compound & space group & case & functional & calculated lowest direct bandgap [eV] & measured \\
\hline
YNaSe$_{2}$ & R$\bar{3}$m, #166 & using the NaInSe$_{2}$ cell parameters & GGA-PBEsol & 2.406 & - \\
wurtzite ZnO & P63mc & at 5 GPa & GW (G₀W₀@PBE) & 1.881 & ZnO (wurtzite, P63mc) at ambient pressure: band gap = 3.35 eV (300 K, direct) \\
rhombohedral Al4C3 & R-3m & +0.5% biaxial strain in the (0001) plane & TPSS & 1.944 & - \\
Ga$_{2}$InN$_{3}$ & P3m1, #156 & - & r²SCAN & 0.804 & - \\
Na3OCl & Pm-3m & +0.5% biaxial strain in the (001) plane & HSE06@PBE & 3.695 & - \\
GaCaGeH & P3m1, #156 & - & HSE06@PBE & 1.574 & - \\
zinc-blende GaP & F-43m & - & GGA-PBE & 1.884 & smallest direct gap = 2.88 eV (0 K, optical absorption) \\
half-Heusler AlLiSi & - & +2% biaxial (110) strain at constant perpendicular cell length & HSE06 & 2.080 & - \\